* rhombohedral Cu₂Al₅ (space group R-3m), Ga substituting for Al (next to 12 Al), 1 in every 35 substituted: r2SCAN meta-GGA density of states N(E) averaged over approximately EF ± 0.4 eV 0.327 states/eV per atom
* tetragonal ScNiCu (space group I4mm): r2SCAN+rVV10 density of states N(E) averaged over approximately EF ± 0.4 eV 0.681 states/eV per atom
* tetragonal Pt₃Al (space group P4/mbm), Na substituting for Pt (site 3 of 3), 1 in every 24 substituted: HSE06 hybrid DFT density of states N(E) averaged over approximately EF ± 0.4 eV 0.374 states/eV per atom
* orthorhombic Ag₂Cu₇Al₃ (space group Imm2), neutral vacancy on the Cu sublattice (site 2 of 4), 36 atoms/cell: r2SCAN+D4 density of states N(E) averaged over approximately EF ± 0.4 eV 0.259 states/eV per atom
* trigonal LaNi₄B (space group P-31m), Al substituting for B, 1 in every 6 substituted: r2SCAN meta-GGA density of states N(E) averaged over approximately EF ± 0.4 eV 0.577 states/eV per atom
* trigonal niobium subcarbide (space group P-3m1), In substituting for Nb, 1 in every 18 substituted: r2SCAN meta-GGA density of states N(E) averaged over approximately EF ± 0.4 eV 0.401 states/eV per atom
* TiMo3S2Se6 (space group P3m1), Cr substituting for Mo (site 2 of 3), 1 in 12: GFN1-xTB (tight binding) (remark: doubtful: it relaxed to a cell whose proportions differ from the given one's by over 8%) density of states N(E) averaged over approximately EF ± 0.4 eV 0.343 states/eV per atom
* rhombohedral Ga₂NAs (space group R3m): rSCAN (remark: doubtful) density of states N(E) averaged over approximately EF ± 0.4 eV 0.095 states/eV per atom
* AlB2-type niobium diboride (space group P6/mmm): HSE06 hybrid DFT density of states N(E) averaged over approximately EF ± 0.4 eV 0.280 states/eV per atom
* rhombohedral LaYBi₂ (space group R-3m), neutral Li interstitial defect, 28 atoms/cell: HISS density of states N(E) averaged over approximately EF ± 0.4 eV 0.131 states/eV per atom
* monoclinic Ba₂AlTe₄ (space group P2₁/m): rMS-RPBEl (remark: doubtful) density of states N(E) averaged over approximately EF ± 0.4 eV 0.035 states/eV per atom
* orthorhombic Cu₄ZnAl₃ (space group Pmma), neutral Zn-on-Cu antisite (site 2 of 2), 32 atoms/cell: DFT (PBEsol) density of states N(E) averaged over approximately EF ± 0.4 eV 0.210 states/eV per atom
* orthorhombic Ba₂AuCu₃As₄ (space group C222), Sn substituting for As (site 1 of 3), 1 in every 12 substituted: GAM density of states N(E) averaged over approximately EF ± 0.4 eV 0.356 states/eV per atom
* monoclinic NbMoAs₂ (space group Pc): HISS density of states N(E) averaged over approximately EF ± 0.4 eV 0.375 states/eV per atom
* triclinic Pd₂Cu₁₃ (space group P-1), neutral vacancy on the Cu sublattice (site 2 of 7), 30 atoms/cell: BEEF-vdW density of states N(E) averaged over approximately EF ± 0.4 eV 0.308 states/eV per atom
* hexagonal MgAg₆Al (space group P-6m2), neutral vacancy on the Ag sublattice (site 2 of 2), 24 atoms/cell: HSE06 hybrid DFT (remark: doubtful) density of states N(E) averaged over approximately EF ± 0.4 eV 0.270 states/eV per atom
* orthorhombic ScHfPt₄Si₂ (space group Amm2), neutral vacancy on the Hf sublattice, 32 atoms/cell: r2SCAN+SOC density of states N(E) averaged over approximately EF ± 0.4 eV 0.318 states/eV per atom
* tetragonal HfPd₁₂In₃ (space group P4/mmm), Pt substituting for Pd (site 2 of 5), 1 in every 24 substituted: MS1 density of states N(E) averaged over approximately EF ± 0.4 eV 0.648 states/eV per atom
* Y3Al4Ge2 (space group P31m), Sb substituting for Ge, 1 in 6: r2SCAN+SOC density of states N(E) averaged over approximately EF ± 0.4 eV 0.394 states/eV per atom
* hexagonal LaC₈ (space group P6/mmm): optPBE-vdW density of states N(E) averaged over approximately EF ± 0.4 eV 0.209 states/eV per atom
* orthorhombic Cu₄GaGe (space group Imma), Pt substituting for Cu (next to 7 Cu, 4 Ga and 1 Ge), 3.12% Pt doping: r2SCAN meta-GGA (remark: doubtful: the cells may differ in a second way, such as a distortion that only some of them made, so their differences needn't come from the stated change) density of states N(E) averaged over approximately EF ± 0.4 eV 0.229 states/eV per atom
* orthorhombic ZrW₂MoS₈ (space group Pmm2): r2SCAN+D3(BJ) density of states N(E) averaged over approximately EF ± 0.4 eV 0.244 states/eV per atom
* monoclinic NbWV₂O₈ (space group Cm), Cl substituting for O (site 4 of 8), 1 in every 24 substituted: HSE06 hybrid DFT density of states N(E) averaged over approximately EF ± 0.4 eV 0.079 states/eV per atom, spin polarization near EF 82.79 %, net spin magnetisation per cell 16 μB, maximum local spin moment 2.058 μB
* monoclinic PtPd₃Te₈ (space group C2/m): rev-vdW-DF2 density of states N(E) averaged over approximately EF ± 0.4 eV 0.454 states/eV per atom